MnPtNi4 (Cmmm) was studied in HSE06, where its E_f equals -0.34 eV per atom. VTi2ScO6 (R3) (R3 ordered phase, 88% dissimilar pairs) was studied in mBEEF (remark: doubtful: it includes the strain energy of another functional's geometry), where its E_f equals -3.19 eV per atom. Pt5Ru3 (Cmmm) was studied in r²SCAN, where its E_f equals 0.06 eV per atom. Ni2SrP2 (I4/mmm) was studied in rMS-RPBEl, where its E_f equals -0.73 eV per atom. Within GGA-PBEsol, A15 PdV3 is found to have an E_f of -0.16 eV per atom. GaAlMn2Ge2 (Imma) (FM spin arrangement) was studied in r²SCAN (remark: doubtful: it includes the strain energy of another functional's geometry), where its E_f equals -0.13 eV per atom. Within r²SCAN, osmium tetraphosphide (OsP4) (C2221) is found to have an E_f of -0.43 eV per atom. Within r2SCAN+rVV10, Ge2Sn2Se3Te (Amm2) is found to have an E_f of -0.21 eV per atom. Within GGA-PBEsol, WTeO6 (P2/m) is found to have an E_f of -1.54 eV per atom. Within AM05, SnLiH (P21/m) (remark: doubtful: it includes the strain energy of another functional's geometry) is found to have an E_f of -0.12 eV per atom. Within HSE06, BiFeCa2O6 (C2/m) (remark: not the ground state; doubtful: it includes the strain energy of another functional's geometry) is found to have an E_f of -1.98 eV per atom. Within SevenNet-0 (machine-learned potential), Ni3Pt4Co (I4/mmm) is found to have an E_f of -0.09 eV per atom. Within WC, Ga2GeS5 (Cmcm) (remark: doubtful: it includes the strain energy of another functional's geometry) is found to have an E_f of -0.34 eV per atom. Ga2TiTa5C2 (Amm2) was studied in MACE-MPA-0 (machine-learned potential), where its E_f equals -0.52 eV per atom. Within GGA-PBEsol, PdPtFe5Mn (Amm2) is found to have an E_f of 0.06 eV per atom. Within PET-OMat-S (machine-learned potential), InAl3Se2Te4 (Imm2) is found to have an E_f of -0.17 eV per atom. Within LDA, Pd3CoFe2 (P2/m) is found to have an E_f of 0.04 eV per atom. Within r²SCAN, MgCuAgSiSe4 (I-4) is found to have an E_f of -0.62 eV per atom. Within mBEEF, Zr5Mn4Ru (P4/mmm) (remark: doubtful: it includes the strain energy of another functional's geometry) is found to have an E_f of -0.05 eV per atom. InAlAu2O4 (R-3m) was studied in GGA-PBEsol, where its E_f equals -1.38 eV per atom. Within r²SCAN, NiCo2RuSi2 (P3m1) (remark: doubtful) is found to have an E_f of -0.33 eV per atom. Within LDA, CsAlSe3 (Cc) (remark: doubtful: it includes the strain energy of another functional's geometry) is found to have an E_f of -0.94 eV per atom. Ga2Ni4YLa (P-6m2) was studied in GGA-PBEsol, where its E_f equals -0.53 eV per atom. GaNi2W (P4/mmm) was studied in RPA@r2SCAN, where its E_f equals -0.13 eV per atom. Within r²SCAN, LuAg2 (P6/mmm) is found to have an E_f of -0.21 eV per atom. Within HSE06, Ga4InPSb4 (I-4) is found to have an E_f of -0.26 eV per atom. Cd2MgF6 (P-31m) was studied in r²SCAN, where its E_f equals -2.86 eV per atom. Within GAM, GaAl2Zn3Ir6 (Cmmm) (remark: doubtful: it includes the strain energy of another functional's geometry) is found to have an E_f of -0.57 eV per atom. Within SG4, BiPd2Te3 (P-3m1) is found to have an E_f of -0.35 eV per atom. Sc4CSeS2 (Cmme) was studied in r²SCAN, where its E_f equals -1.73 eV per atom. Within LDA, PbGaPt10 (Pmmm) (remark: doubtful: it includes the strain energy of another functional's geometry) is found to have an E_f of -0.11 eV per atom. Within GGA-PBEsol, Cu2MgSiSe4 (I-42m) is found to have an E_f of -0.52 eV per atom.